With r²SCAN, we obtain for a neutral missing silicon atom in K2SiH6 (space group P-3m1, No. 164) (54-atom host supercell) a maximum atomic displacement in the host lattice of 2.483 Å.

With r²SCAN, we obtain for the (001) surface plane of Ni3Ge4 (space group C2/m, No. 12) (thickness t = 9.3 Å) an electronic DOS in a window of about ±0.2 eV centered on the Fermi energy of 0.507 states/eV per atom.

With HSE, we obtain for S substituting for P (site 4 of 4) in In3Al3P4As2 (space group P3m1) (1 in 12) a calculated largest eigenvalue gap in the neighborhood of the Fermi level of 1.101 eV and a calculated HOMO-LUMO gap of 0.000 eV.

Calculations on the (100) surface plane of La4RuIr (space group Cmmm, No. 65) (thickness t = 14.1 Å) with r2SCAN+SOC yield a vacuum work function of 2.62 eV.

Calculations on a copper substitutional on cobalt in Co3Si (space group P63/mmc, No. 194) (substitution level 1/18) with r²SCAN yield an electronic DOS in a window of about ±0.4 eV centered on the Fermi energy of 1.077 states/eV per atom.

Calculations on a gold substitutional on silver in Ni4AgIn (space group F-43m, No. 216) (substitution level 1/4) with HISS (remark: not the ground state; doubtful) yield an electronic DOS in a window of about ±0.4 eV centered on the Fermi energy of 0.558 states/eV per atom.

With BLYP, we obtain for the (110) surface of Sc4AgZn (space group P4/mmm) (9.2 Å film) (remark: doubtful: it includes the strain energy of another functional's geometry) a surface energy γ of 0.74 J/m².

Calculations on a manganese substitutional on iron (site 2 of 2) in LiFeO3 (space group P1, No. 1) (substitution level 1/6) with GGA-PBEsol (remark: not the ground state) yield a net magnetic moment of the simulation cell (spin only) of 17 μ_B and a maximum site-projected spin moment of 2.146 μ_B.